Crystal  Symmetry  Theory  Result
Rh₄La₃CaO₁₂  Pm  DFT-r2SCAN  calcium electric field gradient (V_zz) -2.92 ×10²¹ V/m²; electric field gradient asymmetry η at the calcium nucleus 0.06; magnitude of e²qQ/h at the Ca site 2.88 MHz; highest nuclear quadrupole resonance frequency of calcium 0.618 MHz
ordered Sr₀.₅Ca₀.₅AuZn  P3̄m1  DFT-r2SCAN  modulus of rigidity 18.3 GPa; modulus of elasticity 49.5 GPa; Poisson's ratio (μ) 0.35; ρ 7.72 g/cm^3; bulk modulus B 50.0 GPa; A_U 0.41